First-principles data

- WH₃Br₂ + SiH₄ → WH₄Br + SiH₃Br (gas-phase ligand exchange): ωB97X-D3(BJ) ΔS_r(T = 298 K, P = 1 bar) 19.7 J/(mol K), ZPE correction to ΔH_rxn -0.2 kJ mol⁻¹
- SiH(CH₃)₃ + SiH₃N(CH₃)₂ → SiH(CH₃)₂(N(CH₃)₂) + SiH₃CH₃ (ligand exchange, gas phase): ωB97X-D3(BJ) ΔS_r(T = 298 K, P = 1 bar) -1.3 J/(mol K), ZPE correction to ΔH_rxn -0.8 kJ mol⁻¹
- oxygen atom transfer between Rh(CH₂CHCH₂)(CO)₂ and N₂O to give RhO(CH₂CHCH₂)(CO)₂ and N₂ in the gas phase: ωB97X-D3(BJ) (remark: a species has a lower, rearranged form) ΔS_r(T = 298 K, P = 1 bar) 4.6 J/(mol K), ZPE correction to ΔH_rxn -8.1 kJ mol⁻¹
- gas-phase ligand exchange between Mo(N(CH₃)₂)4 and Si₂H₆ yielding MoH(N(CH₃)₂)3 and CH₃N(CH₃)SiH₂SiH₃: ωB97X-D3(BJ) ΔS_r(T = 298 K, P = 1 bar) 65.7 J/(mol K), ZPE correction to ΔH_rxn -3.5 kJ mol⁻¹